Simulation summary

Task: estimate the r2SCAN result for tetragonal Be2Mo [I4/mmm, #139].
Answer: density 5.90 g/cm³, energy above competing phases 375 meV/atom, cohesive energy 4.37 eV/atom and states at Fermi level 0.35 per eV per atom
When Be2Mo (P63/mmc) is measured, the density is 6.058 g/cm³ (X-ray density).

Q: What does r²SCAN+rVV10 give for monoclinic Cs2GeMgSe2Te2(001) [Cc, #9]?
A: The semilocal electron affinity is 3.07 eV and the semilocal ionisation energy is 4.63 eV.